Compound	Symmetry	Case	Functional	Calculated band gap [eV]
W2Mo2Si7Ge	#107	-	HSE	0.00
VSe2	P63/mmc	on the lattice of VS2	r2SCAN+D3(BJ)	0.00